Formula	Symmetry	Theory	Result
Ti2CaO5	Cmcm, no. 63	DFT (r2SCAN)	electron mass (along a) 0.92 m_e; electron mass (along c) 1.1 m_e; electron mass (along b) 42 m_e
C14H8CdN4O4	P2_1/c, no. 14	r2SCAN+rVV10	electron mass (at 2° from a) 4.2 m_e; electron mass (along b) 15 m_e; electron mass (at 2° from the normal to the ab plane) 39 m_e
SnNaKS3	Cmcm, no. 63	r2SCAN+rVV10	electron mass (along a) 0.21 m_e; electron mass (along c) 0.64 m_e; electron mass (along b) 0.84 m_e
Ti2O3 (dititanium trioxide)	Immm, no. 71	r2SCAN+U	electron mass (along b) 1.4 m_e; electron mass (along a) 3.3 m_e; electron mass (along c) 3.6 m_e
Ce2Tl3RbS6	C2/m, no. 12	r2SCAN+rVV10	electron mass (along b) 8.8 m_e; electron mass (along c) 27 m_e
Sn2BaS3	C2/c, no. 15	r2SCAN+rVV10	electron mass (at 9° from [10−1]) 0.27 m_e; electron mass (along b) 0.36 m_e; electron mass (at 16° from [101]) 0.50 m_e
Gd2BaSe4	Pnma, no. 62	r2SCAN+rVV10	electron mass (along b) 0.30 m_e; electron mass (along c) 0.68 m_e; electron mass (along a) 1.2 m_e
AgHg4F10	C2/m	DFT (r2SCAN)	electron mass (along b) 3.4 m_e; electron mass (along c) 5.3 m_e